Simulation summary

PET-OMAD-S (machine-learned potential) predicts that the (100) facet of WMoN2 (Imm2, #44) (8.6-Å-thick slab) has a γ_surf of 1.97 J m⁻².
PBE gives the (111) surface of YPb3 (Pm-3m) (17.0 Å film) a γ_surf of 0.42 J m⁻².
PBEsol predicts that the (010) facet of CaZrCo4Si4 (C2/m, #12) (3.8-Å-thick slab) has a γ_surf of 2.26 J m⁻².
LAK gives the (110) facet of Pb3S2Se (I4/mmm, #139) (11.9-Å-thick slab) (remark: doubtful: it includes the strain energy of another functional's geometry) a γ_surf of 0.15 J m⁻².
PBEsol predicts that the (11-20) facet of CaHgF2I2 (R-3m, #166) (3.9-Å-thick slab) has a γ_surf of 0.09 J m⁻².
PBE gives the (010) surface of NbWGe2Si2 (Amm2) (4.7 Å film) a γ_surf of 1.73 J m⁻².
WC predicts that the (0001) facet of CaMg2Bi2 (P-3m1, #164) (22.8-Å-thick slab) (remark: doubtful: it includes the strain energy of another functional's geometry) has a γ_surf of 0.55 J m⁻².
LDA predicts that the (100) facet of antiferrodistortive strontium titanium oxide (5.4-Å-thick slab) has a γ_surf of 1.21 J m⁻².
PBE gives the (10-10) surface of wurtzite CdTe (P63mc) (4.0 Å film) a γ_surf of 0.16 J m⁻².
SevenNet-l3i5+D3(BJ) (machine-learned potential) gives the (11-20) facet of wurtzite cadmium(II) sulfide (10.5-Å-thick slab) a γ_surf of 0.51 J m⁻².
PBEsol predicts that the (110) facet of CsCl-type MgSc (5.0-Å-thick slab) has a γ_surf of 1.06 J m⁻².
PW91+SOC gives the (0001) facet of tellurium (Te) (P3121, #152) (8.0-Å-thick slab) (remark: doubtful: it includes the strain energy of another functional's geometry) a γ_surf of 0.50 J m⁻².
r2SCAN gives the (001) surface of OsSe2 (Pa-3) (11.9 Å film) (remark: doubtful: it includes the strain energy of another functional's geometry) a γ_surf of 1.25 J m⁻².
revPBE gives the (11-20) facet of MgCdSSe (P3m1, #156) (12.5-Å-thick slab) (remark: doubtful: it includes the strain energy of another functional's geometry) a γ_surf of 0.25 J m⁻².
PET-OMAD-S (machine-learned potential) gives the (11-20) surface of PbSnSe2 (R-3m) (4.3 Å film) a γ_surf of 0.24 J m⁻².
r2SCAN+rVV10 gives the (110) surface of tetragonal CrB (I41/amd) (6.1 Å film) (remark: doubtful: it includes the strain energy of another functional's geometry) a γ_surf of 3.35 J m⁻².